First-principles data

ZrGe2 on Ge(110) was studied in r²SCAN with HSE06 band edges, where its E_c − E_F at the interface equals 0.590 eV and its E_F − E_v at the interface equals 0.0625 eV.
delafossite PtCoO2(0001) deposited on tetragonal Ca4As2O(001) was studied in r²SCAN+rVV10 with HSE06 band edges (remark: this method failed a lab check: a barrier's change between two metals on one substrate), where its E_c − E_F at the interface equals 0.176 eV and its E_F − E_v at the interface equals 1.68 eV.
Within r²SCAN+rVV10 with HSE06 band edges, Fm-3m Au(111) on P-31m CdAs2O6(10-10) (remark: this method failed a lab check: a barrier's change between two metals on one substrate) is found to have an E_c − E_F at the interface of 0.0698 eV and an E_F − E_v at the interface of 4.15 eV.
monoclinic Ta2Te3(20-1) deposited on tetragonal K2PdCl4(100) was studied in r²SCAN+rVV10 with HSE06 band edges (remark: this method failed a lab check: a barrier's change between two metals on one substrate), where its E_c − E_F at the interface equals 1.68 eV and its E_F − E_v at the interface equals 1.36 eV.
Within r²SCAN+rVV10 with HSE06 band edges, rutile IrO2(110) deposited on trigonal HfS2(0001) (remark: this method failed a lab check: a barrier's change between two metals on one substrate) is found to have an E_c − E_F at the interface of 0.856 eV and an E_F − E_v at the interface of 0.990 eV.
Within r²SCAN+rVV10 with HSE06 band edges, MAX-phase V2GaC(0001) deposited on wurtz-stannite Cu2ZnSiS4(110) (remark: this method failed a lab check: a barrier's change between two metals on one substrate) is found to have an E_c − E_F at the interface of 1.40 eV and an E_F − E_v at the interface of 1.30 eV.
CaCu5-type ThIr5(10-10) deposited on trigonal SrMg2As2(10-11) was studied in r²SCAN+rVV10 with HSE06 band edges (remark: this method failed a lab check: a barrier's change between two metals on one substrate), where its E_c − E_F at the interface equals 0.354 eV and its E_F − E_v at the interface equals 1.50 eV.
fcc Pt(100) deposited on tetragonal ScVO4(101) was studied in r²SCAN+rVV10 with HSE06 band edges (remark: this method failed a lab check: a barrier's change between two metals on one substrate), where its E_c − E_F at the interface equals 1.08 eV and its E_F − E_v at the interface equals 3.06 eV.